magnesium cyanamide (MgCN2) (space group Pnma) (external pressure of 3 GPa) was studied in HSE06+BSE, where its binding energy of the lowest direct exciton equals 1.233 eV, its energy of the lowest bright exciton equals 5.011 eV and its refractive index at 589 nm with excitons equals 1.913.
CsLi2TaS4 (space group I-42m) was studied in HSE06+BSE, where its binding energy of the lowest direct exciton equals 1.185 eV and its energy of the lowest bright exciton equals 2.312 eV.